Simulation summary

Calculations on Mg3PtAl3Ge2 (space group P-62m) with r2SCAN-L yield a DOS near EF (about ±0.2 eV) of 0.224 states/eV per atom. With r²SCAN, we obtain for Cu2SnTe3 (space group Imm2) (P = 6 GPa) an atomic volume of 26.2 Å3/atom. Calculations on Cd2Mn2SeTe3 (space group P3m1) with r2SCAN+rVV10 (remark: not the ground state) yield a calculated bandgap of 0.86 eV. With WC, we obtain for ZrV5Ga2N2 (space group Amm2) (remark: doubtful: it includes the strain energy of another functional's geometry) an E_form of -0.88 eV atom⁻¹.